Task: estimate the PET-MAD-S 1.6 (machine-learned potential) result for Ti4Ru [I4/m] (same cell size and shape as Zr4Ru).
Answer: lowest optical phonon at the zone centre (negative if imaginary) 19.01 cm⁻¹